Simulation summary

Within r²SCAN, an isolated [2-1-10] nanowire with a diameter of 0.47 nm, made of Ti (titanium) (P6_3/mmc, No. 194) (3 atoms per repeat, 300 K, current along the wire) (remark: not checked against measurements; magnetic here, unlike the bulk, perhaps spuriously; another spin state competes) is found to have a ballistic conductance (Fermi level shifted by -0.2 eV) of 3.49 G₀, a ballistic conductance (Fermi level shifted by -0.1 eV) of 3.04 G₀, a ballistic conductance (Fermi level shifted by +0.1 eV) of 3.00 G₀ and a ballistic conductance (Fermi level shifted by +0.2 eV) of 3.15 G₀.